Computed values

Within DFT (PBEsol), a neutral O vacancy (VO) (site 2 of 2) in ordered MgSn0.5Ge0.5O3 in R3 (40-atom cell, from the pure elements) is found to have a formation energy of 4.82 eV. Within DFT (PBEsol), a Ti-on-vanadium substitution (Ti_V) in VMo3N4 in P-3m1 (1 in 4) is found to have a density of states within about 0.4 eV of the Fermi level of 0.412 states/eV per atom. Within r2SCAN meta-GGA, a neutral Zr vacancy (VZr) in ordered Zr0.2Ti0.8N in R-3m (40-atom cell) is found to have a density of states within about 0.4 eV of the Fermi level of 0.373 states/eV per atom. Within r2SCAN+rVV10, a neutral In-on-Al antisite (InAl) (site 1 of 2) in ordered In0.25Al0.75P in I-42m (32-atom cell) is found to have a calculated widest gap near the Fermi level of 1.922 eV and a calculated gap between filled and empty levels of 1.922 eV.